At the DFT-HSE06 level, BaAg2Te2 (P-3m1) shows an E_f of -0.95 eV/atom.